Simulation summary

Formula; Space group; System; Theory; Remark; Result; measured
tetragonal Sc2TeO6; P42/mnm, #136; temperature: 300; Boltzmann equation in r²SCAN; -; "directionally averaged lattice contribution to the thermal conductivity at 300 K (DFT, r2SCAN) 18.31 W m⁻¹ K⁻¹; lattice thermal conductivity along the least conductive direction at 300 K (BTE, r2SCAN) 18.11 W m⁻¹ K⁻¹; ratio of maximum to minimum directional lattice thermal conductivity at 300 K from the Boltzmann transport equation with the r2SCAN functional 1.03; average phonon linewidth-to-frequency ratio at 300 K from the Boltzmann transport equation with r2SCAN 1.17 %; r2SCAN BTE coherent share of κ_lat at 300 K 2.32 %"; -
tetragonal Nb3P; I-4, #82; (101) surface plane; r2SCAN meta-GGA; -; surface energy per unit area 2.35 J/m^2; -
RbPbIO6; P6322; gap: HSE06, wavelength: 589, thickness: 500; r2SCAN meta-GGA; -; theoretical Kane parameter Ep for the transition across the lowest direct bandgap 0.02 eV; -
chalcopyrite LiAlTe2; -; bands: hse06, direction: fastest, kelvin: 300, field: 100, length: 50, height: 0.28; ensemble Monte Carlo (on r²SCAN's valleys corrected by HSE06, with an input set by hand); with an input chosen by hand; "peak electron drift velocity 0.88 10⁷ cm/s; electric field to reach 90% of the maximum electron drift velocity 76 kV/cm; threshold field Eth for peak electron velocity 110 kV/cm; percentage fall in electron velocity from its maximum on doubling the field 21 %; drift velocity of electrons in an electric field of 100 kV/cm 0.87 10⁷ cm/s; mean electron energy ⟨E⟩ (F = 100 kV/cm) 0.138 eV"; -
orthorhombic Ca2Rh3Bi5; Cmc21, #36; -; Meep, on r²SCAN; -; "ER of the wire-grid polarizer (WGP) at 248 nm 27.5 dB; TM transmittance of the wire-grid polarizer at 248 nm 47 %"; -
monoclinic Cs2GeSe3; C2/m, #12; (010) surface plane; r²SCAN+rVV10; -; surface energy per unit area 0.22 J/m^2; -
tetragonal RbCaSb; P4/nmm, #129; -; r2SCAN meta-GGA; -; lattice contribution to the thermal conductivity at 300 K, maximized over direction (Boltzmann equation, r2SCAN functional) 1.69 W m⁻¹ K⁻¹; -
tetragonal Ba2Sr2As2O; I4/mmm, #139; -; HSE06 hybrid DFT; -; theoretical Eg 1.19 eV; -
orthorhombic ScInS3; Fddd, #70; -; HSE06 hybrid DFT; -; theoretical Eg 2.35 eV; -
monoclinic InGaSnO5; P2/m, #10; -; HSE06 hybrid DFT; -; theoretical Eg 3.29 eV; -
RbEr2CuS4; Cmcm; -; Boltzmann equation in r²SCAN; -; "r2SCAN BTE coherent share of κ_lat at 300 K 4.19 %; ratio of maximum to minimum directional lattice thermal conductivity at 300 K from the Boltzmann transport equation with the r2SCAN functional 1.99; r2SCAN phonon thermal conductivity κph in the direction of poorest heat conduction at 300 K 2.49 W m⁻¹ K⁻¹; average phonon linewidth-to-frequency ratio at 300 K from the Boltzmann transport equation with r2SCAN 1.72 %; direction-averaged lattice contribution to the thermal conductivity at 300 K from Boltzmann transport theory at the r2SCAN level 3.37 W m⁻¹ K⁻¹"; -
tetragonal Cd5TeS4; I-4m2, #119; -; strained cells' stresses (r²SCAN); -; longitudinal (P-wave) modulus fed into AMSET 77 GPa; -
Mn2SiS4 olivine; -; -; Boltzmann equation in r²SCAN; without scattering by spins; "ratio of maximum to minimum directional lattice thermal conductivity at 300 K from the Boltzmann transport equation with the r2SCAN functional 2.01; lattice thermal conductivity along the least conductive direction at 300 K (BTE, r2SCAN) 1.69 W m⁻¹ K⁻¹; direction-averaged lattice contribution to the thermal conductivity at 300 K from Boltzmann transport theory at the r2SCAN level 2.50 W m⁻¹ K⁻¹; r²SCAN κl,avg at T = 300 K and grain size d = 50 nm 1.4 W m⁻¹ K⁻¹"; -
Sr4NiZn3; Pmm2; -; r²SCAN, for the best-conducting or the mean polarisation; -; energy of the first plasmon for the polarisation of highest conductivity or averaged over polarisations 9.69 eV; -
tetragonal Mg2TiO4; -; -; r²SCANh, of the electrons alone, at long wavelengths; -; "optical anisotropy Δn 0.021; RI 1.905"; Mg2TiO4 (cubic, Fd-3m): refractive index = 1.959 (at 589 nm)
tetragonal DyAgTe2; P-421m, #113; -; HSEsol; -; average volume per atom 28.5 Å^3/atom; -
cubic InTa3N4; Pm-3m, #221; -; r2SCAN meta-GGA; -; theoretical Eg 0.00 eV; -
trigonal Cu2GaAlO4; P-3m1, #164; -; r2SCAN meta-GGA; -; "κ_lat along the a axis at 300 K from the phonon Boltzmann equation in r2SCAN 32.56 W m⁻¹ K⁻¹; BTE-calculated b-direction phonon thermal conductivity κph at 300 K in r2SCAN 32.56 W m⁻¹ K⁻¹; lattice contribution to the c-axis thermal conductivity at 300 K from Boltzmann transport theory at the r2SCAN level 52.48 W m⁻¹ K⁻¹; phonon MFP at 50% of cumulative κL at 300 K from the Boltzmann transport equation with r2SCAN 142.7 nm; isotropic average of the lattice thermal conductivity tensor at 300 K without isotopic disorder (phonon Boltzmann equation, r2SCAN meta-GGA) 39.83 W m⁻¹ K⁻¹; four-phonon (4ph) share of scattering among the phonons responsible for heat transport at 300 K from the Peierls–Boltzmann equation in r2SCAN 9.0 %"; -
orthorhombic Mg2ZnSeS2; Cmc21, #36; -; r²SCAN+rVV10; -; lattice contribution to the thermal conductivity at 300 K, maximized over direction (Boltzmann equation, r2SCAN functional) 12.52 W m⁻¹ K⁻¹; -
AgSn4; Ccce; (010) surface; r2SCAN meta-GGA; -; surface energy per unit area 0.33 J/m^2; -
tetragonal Cu3SbTe4; I-42m, #121; (110) surface plane; r2SCAN meta-GGA; -; surface energy per unit area 0.30 J/m^2; -
tetragonal SrRuO4; I41/a, #88; -; r²SCAN+DMFT at 600 K with no U on the anions; as a metal, which may be false; "DMFT-calculated visible light transmission (VLT) through a 10 nm layer 77.8 %; PM-phase bandgap Eg in the DMFT calculation of optical spectra 0.0 eV"; -
stannite Cu2HgGeTe4; -; (103) surface plane; r²SCAN+rVV10; -; surface energy per unit area 0.51 J/m^2; -
LiMnTiO4; C2/c; -; r2SCAN meta-GGA; -; "highest magnetic moment on any atom 3.20 μB; magnetization 0.00 T; energy gain of the FM state over the most stable alternative spin configuration -29 meV per magnetic atom"; -